{"formula": "YRu2Ga2B", "sg": "No. 123", "case": "neutral Ga-site vacancy, 24 atoms per supercell", "xc": "PBEsol", "electronic density of states near the Fermi level (within about 0.4 eV) [states/eV per atom]": 0.453}
{"formula": "Pd4NiIn5", "sg": "No. 123", "xc": "PET-OMat-S (machine-learned potential)", "elastic tensor component C44 [GPa]": 47.73, "Hill-averaged Poisson ratio": 0.365, "longitudinal acoustic velocity (polycrystalline average) [km/s]": 3.838, "polycrystalline shear wave velocity [km/s]": 1.768, "Debye temperature from elastic wave velocities [K]": 228.1}
{"formula": "TiPo", "sg": "No. 194", "case": "(10-10) facet, 9.7 Å thin film", "xc": "r²SCAN+SOC", "workfunction [eV]": 3.8}
{"formula": "Hf4NbC2N3", "sg": "No. 107", "case": "neutral Nb-site vacancy, 50 atoms per supercell", "xc": "r2SCAN", "mean outward relaxation of the nearest neighbours around the defect [angstrom]": 0.082, "largest host-atom relaxation distance [angstrom]": 0.142}
{"formula": "Ta3Mo", "case": "thin film exposing the (001) face, t_film ≈ 11 Å, surface ∥ parent {332}_cubic", "xc": "HISS", "theoretical E_gap [eV]": 0.0}
{"formula": "Cd4ZnTe5", "sg": "No. 8", "case": "S atom occupying a Te lattice site (site 3 of 5), 1 in every 15 substituted", "xc": "HSE06", "theoretical maximum bandgap in the neighbourhood of the Fermi energy [eV]": 1.585, "theoretical energy separation between the highest filled and lowest empty states [eV]": 1.585, "experimental value": "Cd0.8Zn0.2Te (alloy, F-43m): optical gap 1.57 eV (300 K, transmission cut-on energy, optical transmission)"}
{"formula": "InGa2TeSSe", "sg": "No. 8", "xc": "r²SCAN-L", "remark": "doubtful: it includes the strain energy of another functional's geometry", "formation energy per atom [eV atom⁻¹]": -0.6}
{"formula": "elpasolite-type K2LiFeF6", "xc": "PBEsol+DMFT", "maximum PM-phase persistent d-shell moment [μ_B]": 4.801, "largest instantaneous d-shell moment m_inst [μ_B]": 4.819}
{"formula": "BaIrNiSi2", "sg": "I-4m2", "case": "(100) surface, 4.0 Å film", "xc": "HSE06", "remark": "doubtful: it includes the strain energy of another functional's geometry", "E_surf [J m-2]": 1.2}
{"formula": "TiHf2NbC4", "sg": "R3m", "case": "(11-20) surface, 8.0 Å film", "xc": "PBEsol", "workfunction [eV]": 3.7}
{"formula": "KCuTe", "sg": "No. 194", "case": "(11-20) facet, 8.8 Å thin film", "xc": "PET-OMat-S+D3(BJ) (machine-learned potential)", "E_surf [J m-2]": 0.5}
{"formula": "NbTe2", "sg": "No. 187", "case": "isolated sheet, 3 layers thick", "xc": "v2-sregTM", "electronic density of states near the Fermi level (within about 0.2 eV) [states/eV per atom]": 0.981}